Computed values

## a Si dangling bond (backed by three Si) with added F near the interface of HfO2 on Si(001), 0.6 Å into the Si from interface 1, the upper (001) face of Si against HfO2
HSE results
remark: one site in one model; a nearby site is lower; a lower state of another sort isn't counted; the site was built around H, so may be tight; a lower structure may be missing; not checked against measurements
BE w.r.t. interstitial F at 7.9 Å into Si (BE > 0 if bound, E_F = E_VBM of Si): 2.05 eV